{"formula": "adsorbed O2 on bare Rh(111)", "case": "coverage 1.01 per nm², intact", "xc": "r2SCAN+rVV10", "shortest O-Rh bond length between adsorbate and surface [Å]": 1.96, "largest Δr(O–O) upon adsorption [Å]": 0.209}
{"formula": "LiGe", "sg": "I4_1/a", "case": "r2SCAN structure", "xc": "LAK + Boltzmann transport with a constant mean free path", "remark": "not checked against measurements; its Fermi surface is small, so slight doping could change this greatly", "orbital contribution to the transverse MR ratio (3-axis avg., B·λ = 100 T·nm) [%]": 4.6, "orbital contribution to the transverse MR ratio (3-axis avg., B·λ = 1000 T·nm) [%]": 240, "longitudinal Lorentz-force magnetoresistance Δρ/ρ0 (three-axis mean, B × mean free path = 100 T nm) [%]": 1.3, "longitudinal Lorentz-force magnetoresistance Δρ/ρ0 (three-axis mean, B × mean free path = 1000 T nm) [%]": 15}
{"formula": "NH + Cl⁺ + 2e⁻ channel in the electron ionization of gas-phase NHCl", "xc": "CCSD(T)//ωB97X-D3(BJ)", "remark": "not checked against measurements", "thermodynamic threshold energy at 0 K [eV]": 15.47}
{"formula": "w-indium(III) nitride", "case": "C(N), with chemical potentials relative to the elements of 0 eV for C and -0.2 eV for N", "xc": "r2SCAN with HSE06 band edges", "remark": "an unsure finite-size correction; not checked against measurements", "energy of formation for net charge 0 with the electron chemical potential at the VBM [eV]": 3.19, "energy of formation for net charge -1 with the electron chemical potential at the VBM [eV]": 3.91, "energy of defect formation with the Fermi level at the gap centre [eV]": 3.19}